Within r²SCAN+rVV10, a gain peak (mostly the antisymmetric C-H stretch of CH3 bonded to N; the higher in wavenumber of 2 such) in the infrared difference spectrum (after less before, reacting groups only, field normal to the surface, 20 cm-1 line width) of the step Hf(NMe2)4 → Hf(NMe2)3* + NMe2* on clean Ge(100)-p(2×2) with buckled dimers (supercell cross-section 1.3 nm²) (remark: the product may have lower forms) is found to have a harmonic wavenumber of 3043 cm⁻¹. The band of the antisymmetric Hf-O stretch of O bonded to three Hf and Si (one mode per cell) at the reacting site after the step O-H* + SiH3(NSi2H6) → O-SiH3* + disilazane on hydroxylated (1̄11) surface of monoclinic HfO₂ with 2.3 terminal OH/nm² and 2.3 bridging OH/nm² (supercell cross-section 1.3 nm²) was studied in rev-vdW-DF2 (remark: such values missed their lab check in r2SCAN+rVV10; the product may have lower forms; less sure, as it couples to atoms that were held), where its harmonic wavenumber equals 475 cm⁻¹. Within rev-vdW-DF2, the band of the symmetric C-H stretch of CH3 bonded to N (the higher in wavenumber of 2 such; one mode per cell) at the reacting site after the step N-H* + Hf(NMe2)4 → N-Hf(NMe2)3* + HNMe2 on Si₃N₄ (amorphous, surface NH₂: 4.3 nm⁻², surface NH: 4.3 nm⁻²) (supercell cross-section 1.2 nm²) (remark: such values missed their lab check in r2SCAN+rVV10; one small patch, and a learned potential made the glass; the product may have lower forms) is found to have a harmonic wavenumber of 2897 cm⁻¹. The band of the rock of CH3 bonded to C (mixed with the twist of CH2 bonded to C and Zn; the lower in wavenumber of 2 such; 2 modes per cell) at the reacting site before the step O-H* + O-ZnEt* → (O)2Zn* + C2H6 (earlier: ZnEt2 binds at O-H and loses Et as C2H6) on a-InGaZnO₄ surface at a coverage of 6.9 OH/nm² (supercell cross-section 1.2 nm²) was studied in rev-vdW-DF2 (remark: such values missed their lab check in r2SCAN+rVV10; one small patch, and a learned potential made the glass), where its intensity-weighted ⟨ν̃_harm⟩ equals 931 cm⁻¹. Within r²SCAN+rVV10, the band of the symmetric C-H stretch of CH3 bonded to Si (3 modes per cell) at the reacting site before the step O-SiMe3* + InMe3 → O-InMe2* + SiMe4 (earlier: SiMe3(NMe2) binds at O-H and loses NMe2 as HNMe2) on hydroxylated α-cristobalite SiO₂(101) (single silanols, 4.9 OH/nm²) (supercell cross-section 1.6 nm²) (remark: such values missed their lab check in r2SCAN+rVV10) is found to have an intensity-weighted ⟨ν̃_harm⟩ of 3008 cm⁻¹, a Morse-estimated fundamental ν_01 of 2882 cm⁻¹ and a harmonic band position after H → D exchange of 2162 cm⁻¹. The band of the rock of GeH3 bonded to Si (mixed with the motion of the slab's own bonds; 2 modes per cell) at the reacting site after the step GeH4(g) → GeH3* + H* (at the two atoms of one dimer (bare Si and bare Sn)) on clean Si(001)-2×1 (2.4 nm² cell) was studied in rev-vdW-DF2 (remark: the product may have lower forms), where its intensity-weighted ⟨ν̃_harm⟩ equals 455 cm⁻¹. Within PBEsol, the band of the symmetric Ir-N stretch of N bonded to two C and two Ir (mixed with the torsion of CH3 bonded to N; motion of the slab's own bonds; one mode per cell) at the reacting site after the step SiMe3* → SiMe2* + Me* (earlier: SiMe3(NMe2) dissociates at its bond to NMe2) on uncovered (111) face of iridium (supercell cross-section 1.0 nm²) (remark: such values missed their lab check in r2SCAN+rVV10; the product may have lower forms) is found to have a harmonic wavenumber of 312 cm⁻¹. Within HSE06 at r²SCAN's lattice, an O–Ti defect pair (Oᵢ–Ti_{In}) in bixbyite In₂O₃ (charge -1, C1 symmetry, local vibrational mode: the 2nd highest of 4, mostly of atoms other than the defect's O) (remark: its lab check passed, but had no case like this) is found to have a harmonic wavenumber of 711 cm⁻¹. The band of the O-H stretch of hydrogen-bonded OH bonded to two Al (the higher in wavenumber of 2 such; 3 modes per cell) at the reacting site after the step O-H* + Si(nPr)Cl3 → O-Si(nPr)Cl2* + HCl on hydroxyl-terminated α-Al₂O₃(0001) (15.3 μ-OH/nm²) (supercell cross-section 1.4 nm²) was studied in rev-vdW-DF2 (remark: such values missed their lab check in r2SCAN+rVV10; the product may have lower forms), where its intensity-weighted ⟨ν̃_harm⟩ equals 3600 cm⁻¹. Within r2SCAN, a P–P defect pair (P_{In}–P_{In}) in zincblende InP (charge +2, Cs symmetry, local vibrational mode: the 11th highest of 12 found about its light atoms, in a phonon gap) (remark: its lab check passed, but had no case like this; the defect has a further local mode, which wasn't calculated; further local modes may be missing; may depend on the cell's size and k-points) is found to have a harmonic wavenumber of 193 cm⁻¹. An Y–N defect pair (Y_{Zr}–N_{O}) in HfZrO₄ (space group Pc) (polar orthorhombic phase, Hf and Zr in alternate (001) planes, charge 0, at a 3-fold site of O, C1 symmetry, local vibrational mode: the only one) was studied in r2SCAN (remark: its lab check passed, but had no case like this; may lie within the host's longitudinal optical band), where its harmonic wavenumber equals 810 cm⁻¹, its harmonic LVM frequency (defect nitrogen as ¹⁵N instead of ¹⁴N) equals 795 cm⁻¹ and its harmonic frequency ω with an O atom 1.55 Å away from the defect's N labeled as ¹⁸O instead of ¹⁶O equals 799 cm⁻¹. Within r2SCAN, an Al–Al defect pair (Al_{La}–Al_{La}) in hexagonal La₂O₃ (charge 0, Ci but nearly C2h symmetry, local vibrational mode: the 6th highest of 7, mostly of atoms other than the defect's Al and Al) (remark: its lab check passed, but had no case like this) is found to have a harmonic wavenumber of 645 cm⁻¹. B on Si's site next to interstitial H in 3C-SiC (space group F-43m) (3C polytype, charge 0, C3v symmetry, local vibrational mode: the highest of 2, mainly a stretch of C-H) was studied in r2SCAN, where its harmonic wavenumber equals 3088 cm⁻¹, its ω_harm (defect H → D) equals 2252 cm⁻¹ and its harmonic LVM frequency ω with ¹³C instead of ¹²C at one C neighbor 1.09 Å from the defect H atom equals 3081 cm⁻¹. Interstitial H in zinc-blende ZnS (space group F-43m) (charge +1, C3v symmetry, local vibrational mode: the 2nd highest of 4 found about its light atoms, a bend or wag of H across its bond to S, 2-fold degenerate) was studied in PBEsol at r²SCAN's lattice, where its ω_harm (64-site cell, 1 k-point) equals 419 cm⁻¹. Within HSE06 at r²SCAN's lattice, Be on Ga's site next to interstitial F in wurtzite GaN (space group P63mc) (charge -1, Cs symmetry, local vibrational mode: the 3rd highest of 7, mostly of atoms other than the defect's F and Be) (remark: may lie within the host's longitudinal optical band) is found to have a harmonic wavenumber of 760 cm⁻¹. Within PBEsol, the band of the W-F stretch of F bonded to Mo and W (2 modes per cell) at the reacting site after the step WF6 → WF5* + F* on bare Mo(110) (1.1 nm² cell) (remark: such values missed their lab check in r2SCAN+rVV10; the product may have lower forms) is found to have an intensity-weighted ⟨ν̃_harm⟩ of 499 cm⁻¹. Mg on Sc's site next to N on O's site in cubic Sc2O3 (space group Ia-3) (charge +3, C1 symmetry, local vibrational mode: the highest of 2, mainly a stretch of O-N) was studied in PBEsol at r²SCAN's lattice (remark: its lab check passed, but had no case like this), where its harmonic wavenumber equals 1130 cm⁻¹. Within PBEsol, the band of the antisymmetric deformation of CH3 bonded to N (2 modes per cell) at the reacting site after the step NMe2* → NMe* + CH3* (earlier: NMe2 is adsorbed alone) on uncovered (0001) face of ruthenium (supercell cross-section 1.0 nm²) (remark: such values missed their lab check in r2SCAN+rVV10; the product may have lower forms) is found to have an intensity-weighted ⟨ν̃_harm⟩ of 1385 cm⁻¹. A vacancy–Al defect pair (v_{Zn}–Al_{Zn}) in wurtzite ZnO (space group P6₃mc) (charge -1, C1 symmetry, local vibrational mode: the highest of 7 found about its light atoms, mainly a stretch of O-Al) was studied in RPBE at r²SCAN's lattice (remark: its lab check passed, but had no case like this; the defect has a further local mode, which wasn't calculated), where its harmonic wavenumber equals 796 cm⁻¹.